2H-aluminum nitride, H interstitial adjacent to a Ga atom occupying an Al lattice site (H$_\text{i}$–Ga$_\text{Al}$), charge -1, atom: Al with 1 H at 1.75 Å and 4 N at 1.91 to 1.98 Å, 1.7 Å from the defect by r2SCAN ΔSCF (remark: such values missed their lab check, which had only other elements) -> Al 2p core-level shift relative to the perfect crystal -0.72 eV, Al 2p BE shift due to initial-state effects, relative to the perfect lattice -0.63 eV, core-hole screening component of the aluminum 2p XPS chemical shift vs. the defect-free crystal -0.09 eV
α-alumina, Pd atom occupying an Al lattice site (Pd$_\text{Al}$), charge +1, atom: Al with 6 O at 1.82 to 2.04 Å, 2.7 Å from the defect by r2SCAN ΔSCF (remark: such values missed their lab check, which had only other elements) -> Al 2p core-level shift relative to the perfect crystal 0.68 eV, Al 2p BE shift due to initial-state effects, relative to the perfect lattice 0.74 eV, core-hole screening component of the aluminum 2p XPS chemical shift vs. the defect-free crystal -0.06 eV